| Compound | Symmetry | Case | Method | Result |
|---|---|---|---|---|
| Pd8CuSi2 | Immm | (001) surface, 5.7 Å film | PBEsol+DMFT | largest lasting moment of a d shell in the paramagnet 0.024 μB; largest instantaneous moment of a d shell 0.688 μB; mass enhancement of the quasiparticles 1.016 |
| Y₂C₃N₆ | C2/m, #12 | - | DD-r²SCANH | computed widest gap near the Fermi level 4.415 eV; computed gap between filled and empty levels 4.415 eV |